DFT results

LAK run on PbSbS2Br (space group C2/m), (100) facet, t_film = 20.5 Å finished: electron affinity = 4.2 eV